With DFT-LDA, we obtain for Br(Se) in Sn2PtSe6 (P-31m) (1 in every 18 substituted) a calculated largest energy gap near the Fermi level of 0.529 eV and a calculated HOMO-LUMO energy gap ΔEHL of 0.000 eV.

With HISS, we obtain for Vac(Se)⁰ (next to 2 Cd and 2 Zn) in ordered Cd0.5Hg0.25Zn0.25Se (Amm2) (supercell of 32 atoms) a calculated largest energy gap near the Fermi level of 1.536 eV and a calculated HOMO-LUMO energy gap ΔEHL of 1.536 eV.

Calculations on Ge(Si) (site 2 of 2) in 4H-SiC (1 in every 16 substituted) with r²SCAN yield a calculated largest energy gap near the Fermi level of 2.565 eV and a calculated HOMO-LUMO energy gap ΔEHL of 2.565 eV. Experimentally, undoped SiC (4H, P63mc) has a band gap of 3.23 eV (300 K).

With r²SCAN+rVV10, we obtain for Ge(Tl)⁰ in Tl2MnGeCl6 (R-3) (supercell of 30 atoms) (remark: not the ground state) a calculated largest energy gap near the Fermi level of 0.991 eV and a calculated HOMO-LUMO energy gap ΔEHL of 0.868 eV.

Calculations on Vac(Mn)⁰ in Mn2Cr3AlS8 (R-3m) (supercell of 28 atoms) with HSE (remark: doubtful: the moment doesn't fit the electron count, so bands are partly filled on this k-mesh) yield a calculated largest energy gap near the Fermi level of 1.655 eV, a calculated HOMO-LUMO energy gap ΔEHL of 0.000 eV, a cell spin magnetic moment of 2.501 μ_B and a largest on-site spin moment of 4.392 μ_B.

Calculations on Cl substituting for O in Bi2CuO4 (P4/ncc) (1 in 16) with HISS (remark: not the ground state; doubtful) yield a calculated largest energy gap near the Fermi level of 1.262 eV. As measured, undoped Bi2CuO4 (P4/ncc) has a band gap of 1.75 eV.

With HSE, we obtain for Rb2OsO2F4 (C2/m) a calculated largest energy gap near the Fermi level of 3.252 eV and a calculated HOMO-LUMO energy gap ΔEHL of 3.252 eV.

Calculations on Fe substituting for W in CaWO4 (I41/a) (12.5% Fe) with GGA-PBEsol yield a calculated largest energy gap near the Fermi level of 1.008 eV and a calculated HOMO-LUMO energy gap ΔEHL of 1.008 eV.